Calculations on HfAuAl in F-43m with DFT (PBEsol) yield a polycrystalline Poisson's ratio ν (Hill average) of 0.298, a polycrystalline longitudinal sound velocity of 4.432 km s⁻¹, a shear sound speed (polycrystalline) of 2.375 km s⁻¹ and a θD from the mean sound velocity of 290.7 K.
With PET-MAD-S 1.6 (machine-learned potential), we obtain for TiRh5 in Cmmm (uniaxial strain ∥ [001]: -1%) a frequency of the lowest Γ-point optical mode (negative values denote imaginary frequencies) of 126.4 cm^-1.